α-cristobalite SiO2(101) with 4.9 single silanols per nm², reaction O-SiMe2(NMe2)* + O3 → O-SiMe2(NMeCH2-OOOH)* (oxidant's insertion; following O-H* + SiMe2(NMe2)2 → O-SiMe2(NMe2)* + HNMe2; the grafted Si is bonded to one O of the surface), 1.63 nm² cell | r²SCAN+rVV10 (remark: not checked against measurements; the surface has already gained unpaired spins) | adsorption energy of the reactant before it reacts (negative values mean binding) -0.44 eV
adsorbate-free 2×1-reconstructed Si(001) surface in a 4-dimer simulation cell, reaction SiH2Cl2(g) → SiHCl2* + H* (dissociative adsorption) at the two atoms of one dimer (bare Si and bare Si), 1.18 nm² cell | r²SCAN+rVV10 (remark: not checked against measurements) | adsorption energy of the reactant before it reacts (negative values mean binding) -0.45 eV | E(product) − E(separated reactants) -2.48 eV